First-principles data

triclinic Ba₈Au₂Zn in P1 by r2SCAN → net magnetization 0.007 T, Fermi-level spin polarization -4 %
triclinic KMnF₆ in P1̄ by r2SCAN+U → net magnetization 0.22 T
Fe15O16 in P1 by r2SCAN+U → net magnetization 0.14 T
monoclinic KNp₂Br₆ in C2/m by r2SCAN+rVV10 → net magnetization 0.31 T
cubic Mo₃FePtN in P2₁3 by r2SCAN → net magnetization 0.40 T, Fermi-level spin polarization -21 %
triclinic HgZn₂PuO₆ in P1 by r2SCAN → net magnetization 0.17 T
cubic SrLaIr₄ in F4̄3m by r2SCAN → net magnetization 0.026 T, Fermi-level spin polarization -22 %
Mn2FeO4 in C2/m by r2SCAN+U → net magnetization 0.61 T, Fermi-level spin polarization 100 % [expt.: Mn2FeO4 (spinel): saturation moment per atom 0.221 μB]
cubic triuranium silicide in Pm3̄m by r2SCAN → net magnetization 0.25 T, Fermi-level spin polarization 30 %
orthorhombic K₅CrCl₈ in Cmmm by r2SCAN+U+rVV10 → net magnetization 0.077 T
rhombohedral K₃CaIrO₆ in R3̄c by r2SCAN → net magnetization 0.13 T, Fermi-level spin polarization 100 %
orthorhombic TlCe₂S₆ in Immm by r2SCAN+rVV10 → net magnetization 0.052 T, Fermi-level spin polarization 100 %